MACE-MPA-0 (machine-learned potential) predicts that tetragonal Mg3Pd2In (P4/mmm) has a formation energy of -0.5 eV per atom.